DFT results

layered hexagonal (held flat) GaN with Lu on 8.33% of the cation sites (clamped to the wurtzite phase's (0001) plane at -1% biaxial strain, one quasi-random Ga44Lu4N48 cell) was studied in r2SCAN+rVV10 (remark: the same calculation in HSE06 missed its lab check), where its calculated energy gap (counting any defect levels) equals 2.43 eV.